Calculated properties

compound; case; theory; remark; result
one W atom on free-standing monolayer h-BN with a single B vacancy, at 4% biaxial tension; -; HSE06+rVV10 on r²SCAN+rVV10 geometries; the same calculation in r2SCAN+rVV10 missed its lab check; "E_sheet + E_free atom − E_sheet+atom at the most stable site 10.97 eV; transition-state energy relative to the isolated atom, for passage through the sheet -10.30 eV; energy at the global minimum site vs. adatom on the pristine sheet -10.57 eV; energy at the top of the pass-through path measured from the adatom state on the pristine monolayer -9.90 eV"
non-crystalline InGaZnO₄; "O atom (bonded to 3 In and 1 Zn; 2.57 Å from the defect) at interstitial H (charge -1; as H on metal; nearest metals Ga at 1.6 Å, Zn at 1.8 Å, Ga at 2.9 Å, In at 3.0 Å and Ga at 3.2 Å)"; r²SCAN; "such values missed their lab check; a learned potential made the glass; usually not the lowest form at this charge"; "NQCC C_Q for ¹⁷O -2.10 MHz; EFG asymmetry parameter η 0.77"
wet-chemical oxidation of the Ge-Ge bond in a GeH(GeH₃)F-GeH₃ cluster representing germanium by aqueous PAA (peracetic acid); 3 further explicit waters, etchant at 1 mol/L, multistep oxidation; r²SCAN-D4/SMD//B3LYP-D4; "this method missed its lab check; in ωB97M-V/SMD it lies below a neighboring minimum, so is no barrier from that side"; G(TS1) − ΣG(isolated reactants) at 25 °C (Ge–O bond formation and 2 H transfers) 45.8 kJ/mol
methylated amorphous SiO₂ with 2.8 × 10¹⁴ Si-CH₃/cm² and 1.4 × 10¹⁴ OH/cm² (SiOCH model); "reaction O-H* + Ru(EtCp)2 → O-Ru(EtCp)* + EtCpH (Ru(EtCp)2 = bis(ethylcyclopentadienyl)ruthenium) at a full inhibitor layer of hexamethyldisilazane (bound by SiMe3(NHSiMe3) + H* → SiC3H9* + SiC3H11N; 0.7 per nm²), 1.45 nm² cell, gas at 10 Pa"; transition-state theory on r²SCAN+rVV10; "not checked against measurements; one patch of a glass that a learned potential made; the slab may have a lower form; with estimated vibrations"; "log10 of the net turnover frequency in s⁻¹ at 150 °C, neglecting competing reactions -25.5; log10 of the net turnover frequency in s⁻¹ at 250 °C, neglecting competing reactions -19.8; log10 of the net turnover frequency in s⁻¹ at 350 °C, neglecting competing reactions -16.0"
SiH2I2 adsorbed on Cu(111); -; rev-vdW-DF2; "this method missed its lab check; an adsorbate has partly split; some starts fell apart, so it may be short-lived"; "E_ads (negative if bound) -2.10 eV; formation energy (gas-phase references: HI, SiH₄, H₂) -3.44 eV"
the gas-phase dissociative electron attachment e⁻ + Ge(OH)(dmap) → Ge(dmap)⁻ (rearranged) + OH; dmap: 1-dimethylamino-2-propoxo; r²SCAN-D4//ωB97X-D3(BJ); not checked against measurements; Eth (thermochemical, 0 K) 4.12 eV
one Ir atom on suspended single-layer 1H-MoTe₂ with one O substituting for Te on the upper side; where it lands from below; r²SCAN+rVV10; this method missed its lab check; z coordinate relative to the sheet's mid-plane -2.80 Å
gas-phase ion-pair formation e⁻ + NEtMe → MeN=CH2⁺ + CH3⁻ + e⁻; parent molecule: ethylmethylaminyl radical; ωB97M-V//ωB97X-D3(BJ); not checked against measurements; Eth (thermochemical, 0 K) 9.97 eV